DFT (PBEsol) predicts that the point defect Sb_Mg (site 2 of 3) in Zn₄CdMg₃S₈ (Cm) (1 in 6) (remark: doubtful: the moment doesn't fit the electron count, so bands are partly filled on this k-mesh) has a computed largest energy gap near the Fermi level of 0.829 eV and a computed energy gap between occupied and unoccupied states of 0.000 eV. DFT-LDA gives Ge substituting for In (next to 1 As and 3 Sb) in In3AlAs2Sb2 (R3m) (1 in 12) (remark: doubtful: it includes the strain energy of another functional's geometry) a ΔE_sub of 0.63 eV.